Calculated properties

## orthorhombic CaZrO3
r2SCAN meta-GGA results
a-axis thermal pressure coefficient at 300 K: 3.2 MPa/K
∂Pb/∂T at constant strain at 300 K: 4.1 MPa/K
thermal pressure slope ∂Pth/∂T along c at 300 K: 4.6 MPa/K

## tetragonal Ca2Sb (No. 139), absolute temperature 600 K
r²SCAN+rVV10 results
a-axis lattice thermal conductivity of a single 100 nm grain: 1.7 W/m-K
κL along b in a single 100 nm grain: 1.7 W/m-K
c-axis κph within one 100 nm crystallite: 1.1 W/m-K

## tetragonal TiVN2 (No. 123)
r2SCAN meta-GGA results
a-axis thermal pressure coefficient at 300 K: 4.1 MPa/K
∂Pb/∂T at constant strain at 300 K: 4.1 MPa/K
thermal pressure slope ∂Pth/∂T along c at 300 K: 7.1 MPa/K

## ZnSb2F12 (P-1)
r²SCAN+rVV10 results
percentage change in lattice constant a for a volume change of 1%: 0.39
percent change in lattice parameter b per 1% change in volume: 0.20
axial strain εc (%) at a volume strain of 1%: 0.44

## rhombohedral Ca6N2Te3 (No. 167)
r²SCAN+rVV10 results
constant-volume specific heat capacity at 298 K: 0.384 kJ/(kg K)

## SrAg2GeSeS3 (P1)
r2SCAN meta-GGA results
position of the strongest infrared absorption band: 385 cm⁻¹
intensity of the strongest IR band: 321 km/mol
sum of infrared (IR) band intensities: 1878 km/mol
largest ωLO among the polar modes: 403 cm⁻¹

## rhombohedral YAlO3 (No. 167), absolute temperature 300 K
r2SCAN meta-GGA results
upper cut-off frequency enclosing 50% of the integrated spectral thermal conductivity κ(ω) for 100 nm grains: 316 cm⁻¹
upper cut-off frequency enclosing 90% of the integrated spectral thermal conductivity κ(ω) for 100 nm grains: 566 cm⁻¹

## monoclinic ZnFe(PO4)2 (No. 11)
r²SCAN+U results
one-dimensional rms displacement of Zn atoms at 0 K: 0.045 Å
one-dimensional rms displacement of Fe atoms at 0 K: 0.041 Å
one-dimensional rms displacement of P atoms at 0 K: 0.042 Å
one-dimensional rms displacement of O atoms at 0 K: 0.059 Å